Crystal  Symmetry  Functional  Average volume per atom [Å³/atom]
CsLa$_2$Ag$_3$Te$_5$  Cmcm  r²SCAN+rVV10  33
KZr$_2$Ni$_2$BiSb$_2$  P3m1  r2SCAN  25
Ba2BiTaO6  R-3  r2SCAN  16
K$_2$In$_2$BiSb  P4/nmm  r²SCAN+rVV10  36
Sc$_3$AsSe$_3$  Pm$\bar{3}$m  r2SCAN  23
CsInSi$_7$Te$_{12}$  P1  HSE06  48
Sr7Mn4O15  I4/mmm  r²SCAN+U  12
NiMn$_4$O$_5$  R$\bar{3}$m  r²SCAN+U  11